Computed values

With DFT (PBEsol), we obtain for tetragonal Al₄P₂AsSb (I4̄2m, #121) (remark: without LO-TO splitting) a highest phonon wavenumber at q = 0 (without LO–TO splitting) of 398 cm-1.

With DFT (r2SCAN), we obtain for Ta2Si (I4/mcm) (-1.2% uniaxial strain along [100]) (remark: without LO-TO splitting) a highest phonon wavenumber at q = 0 (without LO–TO splitting) of 433 cm-1.